DFT (PBEsol) predicts that the (110) IrNi5Zn4 surface (P4/mmm, #123) (film thickness 7.4 Å) has a density of states within about 0.2 eV of the Fermi level of 0.723 states/eV per atom.

SCAN predicts that GaInSbAs (P1, #1) has a theoretical band gap of 0.00 eV.

r2SCAN meta-GGA gives the (100) Mn5ZnGa2 surface (I4/mmm, #139) (film thickness 9.4 Å) a magnetic moment of 2.31 μB per atom.

rev-vdW-DF2 gives W2S3Te (R3m) an elastic constant C44 of 15.11 GPa and a Poisson's ratio (Hill average) of 0.219.

PET-OMAD-S (machine-learned potential) gives MoPd8 (I4/mmm, #139) a formation energy of -0.12 eV per atom.

DFT (PBEsol) predicts that Be2SnPbSb4 (I-4, #82) has a density of states within about 0.4 eV of the Fermi level of 0.139 states/eV per atom and an energy of mixing from BeSnSb2 and BePbSb2 in the I-42d structure of 0.816 meV/atom.

DFT (PBEsol) predicts that Ti substituting for Zr (site 3 of 3) in Zr10Ga6C (P-31m) (5% Ti) has a density of states within about 0.4 eV of the Fermi level of 0.837 states/eV per atom.

HSE06 hybrid DFT gives a (110) film of Co2Pt (about 7 Å thick ({100} on the underlying cubic axes), with Ni for the outermost Co) (remark: doubtful: the cells may be in different spin or electronic states, so their differences needn't come from the stated change) a density of states within about 0.2 eV of the Fermi level of 0.281 states/eV per atom, a spin polarisation near the Fermi level of -23.97 % and a largest spin moment on one atom of 2.297 μB.

HSE06 hybrid DFT gives neutral O at an interstitial site (O_{i}) in Pt5Cu7 (C2/m, #12) (calculated in a cell of 36 atoms) a density of states within about 0.4 eV of the Fermi level of 0.365 states/eV per atom.

WC predicts that ordered Cd0.75Hg0.25As2 (C222, #21) (remark: doubtful: it includes the strain energy of another functional's geometry) has an energy of mixing from CdAs2 and HgAs2 in the I4122 structure of 3.206 meV/atom.

DFT (PBEsol) predicts that Ba3CaTe2Se2 (Cmmm, #65) has a formation energy of -1.83 eV per atom.

DFT-LDA gives a neutral In monovacancy (VIn) (next to 1 Ga and 3 S) in In2GaSe2S (P3m1, #156) (calculated in a cell of 36 atoms) (remark: doubtful: the moment doesn't fit the electron count, so bands are partly filled on this k-mesh) a theoretical gap between filled and empty levels of 0.000 eV.

r2SCAN meta-GGA predicts that the (001) clinopyroxene cobalt metagermanate surface (film thickness 9.9 Å) has an ionization energy of 5.79 eV.

HSE06 hybrid DFT gives a (010) surface slab of AlCu (thickness ≈ 8 Å, indices referred to the ordered cell, In substituted for the outermost Al) a theoretical band gap of 0.00 eV.

r2SCAN meta-GGA gives Pd-site Ni (NiPd) (next to 4 Hf and 8 Pd) in ScHfPd6 (P4/mmm, #123) (1 out of 24) a lattice constant a of 3.961 Å, a lattice constant c of 7.950 Å, a mean distance from the doped site to its 12 nearest neighbours of 2.759 Å and a change in volume per atom of -0.772 %.

r2SCAN meta-GGA gives HgZn4S3Te2 (R3m, #160) a volume of 24.4 Å³ per atom.

MS1 gives Zn2Al3GaSe4S4 (P222, #16) a volume of 22.5 Å³ per atom.

PET-OMAD-S (machine-learned potential) gives In-site Ga (GaIn) (site 2 of 4) in In7P5As2 (I-4m2, #119) (1 out of 14) a substitution energy of -0.23 eV.

r²SCAN+SOC predicts that Sc6P2Te3S (P-1, #2) has a density of states within about 0.4 eV of the Fermi level of 0.450 states/eV per atom.

PET-MAD-S 1.6 (machine-learned potential) gives a neutral W vacancy in ScWF6 (Fm-3m) (32-atom cell, from the pure elements) a formation energy of -0.36 eV.

DFT (PBEsol) gives Ga-site Hg (HgGa) in Ir7Ga (Fm-3m, #225) (1 out of 4) (remark: doubtful) a density of states within about 0.4 eV of the Fermi level of 0.835 states/eV per atom.

r2SCAN meta-GGA predicts that Pb substituting for In in InGaAl2Sb4 (I-4) (1 in 5) (remark: doubtful) has a substitution energy of 1.20 eV.

mTASK predicts that Au4GeBi2 (P21/m, #11) has a density of states within about 0.4 eV of the Fermi level of 0.349 states/eV per atom.

DFT-LDA gives the (110) InSn surface (I41/amd, #141) (film thickness 6.9 Å) a work function of 4.24 eV.

DFT-LDA gives a neutral Ni monovacancy (VNi) (6-fold site) in CuCo3Ni2S8 (R3m, #160) (calculated in a cell of 28 atoms) a density of states within about 0.4 eV of the Fermi level of 0.610 states/eV per atom.

TM gives Ca5Ir3O12 (P-62m, #189) a density of states within about 0.4 eV of the Fermi level of 0.534 states/eV per atom.

HSE06 hybrid DFT gives neutral Li at an interstitial site (Li_{i}) in CsRbPdS2 (Imm2, #44) (35-atom cell, μ_i = μ_i(pure element)) (remark: doubtful: it includes the strain energy of another functional's geometry) a formation energy of 0.93 eV.

optB88-vdW gives a neutral As monovacancy (VAs) (next to 2 Al and 2 In) in InAl3As3Sb (C2, #5) (48-atom cell, μ_i = μ_i(pure element)) (remark: doubtful: it includes the strain energy of another functional's geometry) a formation energy of 2.56 eV.

HISS predicts that Cr2Mn3Al (P4/mmm) has a density of states within about 0.2 eV of the Fermi level of 0.226 states/eV per atom.

HISS predicts that the (100) surface of SrCu4Ga4 (I4/m) (8.3 Å film) (remark: doubtful) has a density of states within about 0.2 eV of the Fermi level of 0.190 states/eV per atom.

vdW-DF3-opt2 predicts that the (100) NbMo surface (P4/nmm, #129) (film thickness 4.5 Å) (remark: doubtful: it includes the strain energy of another functional's geometry) has a surface energy of 2.78 J/m².

rev-vdW-DF2 predicts that the (100) CdHg2STe2 surface (Imm2, #44) (film thickness 8.9 Å) has an electron affinity of 4.70 eV.